Ba3Gd2O7 [I4/mmm] by hybrid DFT (HSE06) -> calculated band gap 0.00 eV
RbCoInCl6 [C2] by hybrid DFT (HSE06) -> calculated E_g^dir 4.47 eV
RbInZrF6 [P-31c] by DFT (r2SCAN) -> absolute value of the nuclear quadrupole coupling constant of indium 66.6 MHz, frequency of the uppermost In NQR line 11.1 MHz, electric field gradient V_zz at Zr 2.96 ×10²¹ V/m², asymmetry parameter of the electric field gradient at Zr 0.00, absolute value of the nuclear quadrupole coupling constant of zirconium 12.6 MHz, frequency of the uppermost Zr NQR line 3.78 MHz
LaInS2 [P63/mmc] by r2SCAN+rVV10 -> ab-plane effective electron mass 0.78 m_0, electron effective mass along the c axis 0.83 m_0
MnRu [Pm-3m] by DFT (r2SCAN) -> mean Mn spin moment together with the spin it induces in its surroundings 3.13 μB
Nb2Au [P4/nmm] by DFT (r2SCAN) -> imaginary dielectric function ε_2 (interband only) at 3 eV 20, imaginary dielectric function ε_2 (interband only) at 5 eV 13
Y2MgZr3N6 [C2/m] by DFT (r2SCAN) -> reflectance trough wavelength 580 nm, reflectance at the dip minimum 3 %
Y2Hf4Al3C3 [C2/c] by DFT (r2SCAN) -> occupation n_4d per Y atom 1.9, occupied Y 4d band center relative to the Fermi level -2.40 eV, occupation n_5d per Hf atom 2.9, occupation n_3p per Al atom 2.4, occupied Al 3p band center relative to the Fermi level -2.47 eV, occupation n_2p per C atom 3.3